{"formula": "reaction Ni(CH3N(CH2)CH2CH(CH3)O)(dmap)* → Ni(dmap)* + CH3N(CH2)CH2CH(CH3)O* on Ni(111)", "case": "dmap: 1-dimethylamino-2-propoxide", "xc": "rev-vdW-DF2", "remark": "the barrier may be too low, as DFT didn't follow the whole path", "Ni-O bond length in the transition state (breaking bond) [angstrom]": 3.00, "absolute value of the transition-state imaginary frequency, frozen slab [cm-1]": 57, "net adsorbate charge at the transition state from Bader analysis [e]": -0.73, "ZPE correction to E_a,fwd [eV]": -0.01}